Calculated properties

bare ruthenium(0001) versus amorphous HfO2, OH coverage 6.7 nm⁻², initial uptake of HfI4 after the inhibitor 3-hexyne (100 Pa; a layer with a one-molecule gap in each cell wherever it stays), precursor at 10 Pa by transition-state theory on rev-vdW-DF2//r2SCAN+rVV10 (no better than guessing on published processes) (remark: this method missed its lab check on sticking probabilities; first steps on ideal surfaces, not a film's selectivity; one patch of a glass that a learned potential made; this approach missed its lab check on selectivity; uptake on HfO2 may be too high; uptake on Ru(0001) is rough) => decadic logarithm of the uptake rate ratio r(Ru(0001))/r(HfO2) at 150 °C -6.2, decadic logarithm of the uptake rate ratio r(Ru(0001))/r(HfO2) at 250 °C -5.9, decadic logarithm of the uptake rate ratio r(Ru(0001))/r(HfO2) at 350 °C -5.6